First-principles data

1. (010)-oriented Pb2CdSSe2 surface [Imm2, orthorhombic], 8.9 Å film: GGA-PBEsol ionization potential 4.42 eV
2. (100)-oriented InGa2P3 surface [C2, monoclinic], 5.9 Å film: GGA-PBEsol ionization potential 5.22 eV
3. (010)-oriented SrO2 surface [Immm, orthorhombic], 10.9 Å film: TASK ionization potential 3.45 eV
4. Ga3Al2P2Sb3 [R3m], (11-20) surface, 6.2 Å film: HSE ionization potential 5.40 eV
5. (11-20)-oriented HgInPSe surface [R3m, rhombohedral], 10.5 Å film: GGA-PBEsol ionization potential 5.30 eV
6. K2CdSbH [P21/m], (100) surface, 7.1 Å film: vdW-DF2 ionization potential 2.65 eV
7. WMoS2Se2, sheet: LDA (remark: doubtful) ionization potential 5.48 eV
8. (100)-oriented ordered Rb0.5Li0.5Br surface [Immm, orthorhombic], 6.4 Å film: r²SCAN ionization potential 6.00 eV
9. H3OBr, neutral H vacancy in a sheet, 35-atom cell: r²SCAN+D3(BJ)-ATM (remark: doubtful) ionization potential 7.61 eV
10. (010)-oriented CsAgS3 surface [C2/c, monoclinic], 12.9 Å film: HSE ionization potential 5.40 eV
11. Bi2Sb3GaTe9 [Cm, monoclinic], isolated sheet, 2 layers: N12 (remark: doubtful) ionization potential 4.68 eV
12. Bi2Se2Te, isolated sheet: LDA (remark: doubtful) ionization potential 5.69 eV